According to HSE06 ΔSCF on r²SCAN geometries, an O atom (neighbours Zn at 1.99 Å (which has 4 O), In at 2.09 Å (6 O), In at 2.10 Å (6 O), Zn at 2.11 Å (3 O); 2.53 Å from the defect) at interstitial H (charge -1; as H on metal; nearest metals Zn at 1.6 Å, Zn at 1.9 Å, Zn at 2.6 Å, Ga at 2.8 Å and Zn at 3.2 Å) in a-In–Ga–Zn–O with cation ratio In:Ga:Zn = 1:1:2 (remark: not checked against measurements; a learned potential made the glass; usually not the lowest form at this charge; without the cell's charged background, about 0.2 eV higher per unit of positive charge) has an O 1s BE shift vs. mean O BE of the defect-free film of -0.23 eV.

At the r²SCAN ΔSCF level, an O atom (of a hydroxyl; neighbours Zn at 1.94 Å (which has 4 O), Ga at 1.94 Å (5 O); H at 0.994 Å; 0.99 Å from the defect) at interstitial H (charge -1; as a hydroxyl; nearest metals Zn at 2.4 Å, Ga at 2.5 Å, Ga at 2.7 Å, Zn at 2.9 Å and Zn at 2.9 Å) in InGaZnO4 in the amorphous state (remark: a learned potential made the glass; it may ionize in a larger cell; metals trap two of the electrons, and in HSE06 such forms are almost never as stable as charge +1; without the cell's charged background, about 0.2 eV higher per unit of positive charge) shows an O 1s BE shift vs. mean O BE of the defect-free film of 1.04 eV.